Simulation summary

ring species CH(SiCl3)CHCHCHCH adsorbed on hexagonal-phase MoSi2(10-11) with Si as the outermost layer | RPBE//rev-vdW-DF2 (remark: the same calculation in rev-vdW-DF2 missed its lab check) | adsorption energy (negative if bound): -0.22 eV | formation energy (against HCl(g), SiH4(g), CH4(g) and H2(g)): 4.29 eV
amorphous In-Hf-Zn oxide (In:Hf:Zn = 3:1:2) | DFT-r2SCAN (remark: a learned potential made the glass; not checked against measurements) | mean electron effective mass: 0.272 m_e | electronic dielectric constant: 4.41 | density: 7.16 g/cm³
one Mn atom on free-standing graphene with a trivacancy | RPBE on r2SCAN+rVV10 geometries (remark: the same calculation in r2SCAN+rVV10 missed its lab check) | binding energy (at its deepest site, against the free atom, positive if bound): 4.67 eV | energy relative to an adatom on the pristine sheet (at its deepest site): -4.90 eV
gas-phase conversion of SiCl(CH3)3 to SiCl(CH3)2(OCH3) via protonolysis by CH3OH with release of CH4 | ωB97X-D3(BJ) | Si-C distance (reacting bond in the first reactant): 1.86 Å | Si-C Mayer bond order (reacting bond in the first reactant): 1.15 | Hirshfeld charge on the Si in the first reactant: 0.39 e | H-O distance (reacting bond in the second reactant): 0.96 Å | H-O Mayer bond order (reacting bond in the second reactant): 0.98
gaseous FeF, name: iron monofluoride | binary-encounter-Bethe (BEB) theory on Hartree-Fock orbitals with an ωB97M-V threshold (remark: not checked against measurements; Hartree-Fock's electronic state may differ from DFT's; a ground state's spin is unsure) | total electron-impact ionization cross section at 10 eV: 0.294 Å² | total electron-impact ionization cross section at 12 eV: 0.590 Å² | total electron-impact ionization cross section at 15 eV: 0.951 Å² | total electron-impact ionization cross section at 20 eV: 1.75 Å² | total electron-impact ionization cross section at 30 eV: 2.94 Å² | total electron-impact ionization cross section at 50 eV: 3.95 Å²
V_OH defect (one H inside an O vacancy) in a-In-Ga-Zn-O with In:Ga:Zn = 2:3:1, E_F at the conduction band edge, referenced to half the total energies of O2 and H2 | HISS (remark: a learned potential made the glass; not checked against measurements) | standard deviation over sites of the formation energy (charge +1): 0.48 eV
W(CO)2* fragmentation step giving W(CO)* + CO* on an W(110) slab | rev-vdW-DF2 (remark: this method missed its lab check) | activation barrier from the adsorbed reactant: 1.13 eV
gaseous BS, name: boron monosulfide | binary-encounter-Bethe (BEB) theory on Hartree-Fock orbitals with an ωB97M-V threshold (remark: not checked against measurements) | peak total electron-impact ionization cross section: 5.41 Å² | electron energy at the peak of the ionization cross section: 62 eV
an antiparallel bilayer of PtSe2 on HfSe2 with its upper layer shifted 1/6 of the cell's long diagonal from AbC CbA stacking, sites lettered from the bottom, anions in capitals, strained to a common lattice, AbC AcB is at 1/3 | r2SCAN+rVV10 (remark: not checked against measurements) | energy relative to AbC AcB stacking: 54.62 meV per unit cell | interlayer spacing between the facing atomic planes: 3.477 Å | electrostatic potential step (vacuum above minus below): 51.9 mV
Si(100)(2×1) with two H atoms per dimer (one on each Si), etch step (*Si)2(*SiH)Si(NH2) + HF(g) → (*Si)2SiF(NH2) + *SiH2 (HF breaking the Si-Si dimer bond), lateral cell size: 1.18 nm² | HSE06-D3(BJ)//r2SCAN+rVV10 (remark: r2SCAN+rVV10 missed its lab check on barriers) | activation barrier (from the adsorbed state): 1.79 eV | transition-state energy (relative to the separated reactants): 1.26 eV | reverse barrier: 2.62 eV
reaction [Co(H2O)6]²⁺ + C3H4N2 ⇌ [Co(C3H4N2)(H2O)5]²⁺ + H2O in aqueous solution, ligand, in any protonation state: imidazole | PBE0-D3(BJ)/SMD//B3LYP-D4 with no outer waters (remark: the same calculation in ωB97M-V/SMD missed its lab check; the method's mean absolute error on like measurements is 8.8 log units) | log10 of the binding constant at 25 °C: 4.1
one Li atom on free-standing monolayer 1H-WS2 with two neighbouring empty S columns | rev-vdW-DF2 on r2SCAN+rVV10 geometries (remark: the same calculation in r2SCAN+rVV10 missed its lab check; the top is a crossing of two electronic states) | energy relative to the free atom (at the transition state for passing through): 0.67 eV | energy relative to an adatom on the pristine sheet (at the transition state for passing through): 1.96 eV